A sheet of Bi2Sb2STe5 (Cm) (2 layers) was studied in SCAN, where its calculated direct gap Eg,dir equals 0.565 eV.
A Sn dopant on a Sb site (next to 4 Ga and 2 Sb) in Ga3In2Sb5 (F222) (1 in every 15 substituted) was studied in MS0, where its electronic density of states near the Fermi level (within about 0.4 eV) equals 0.410 states/eV per atom.
Within MACE-MPA-0 (machine-learned potential), MgNb2S4 (1 0 0) (Pnnm) (d_slab = 5.7 Å) is found to have a surface energy σ of 1.13 J m-2.
Ni5Si2 (Cccm) was studied in LDA (remark: doubtful: it includes the strain energy of another functional's geometry), where its formation enthalpy equals -0.48 eV/atom. In the lab, Ni5Si2 (P321) shows a formation enthalpy of -302 kJ/mol (298 K).
Within MACE-MPA-0 (machine-learned potential), Ba2O5Ti2 (P4/mmm) is found to have an average volume per atom of 15.0 A^3/atom.
Within HSE06, AsSbSnZn (I2_12_12_1) (remark: doubtful) is found to have a calculated maximum gap around the Fermi energy of 0.338 eV and a calculated HOMO-LUMO energy gap ΔEHL of 0.338 eV.
Within MACE-MPA-0 (machine-learned potential), neutral antisite Sb on the Ag sublattice in AgPd6Sb (P4/mmm) (supercell size: 32 atoms, reference: pure elements) is found to have a formation energy of -1.54 eV.
CuF3Rb (I4/mcm) was studied in PBEsol, where its calculated band gap equals 0.00 eV.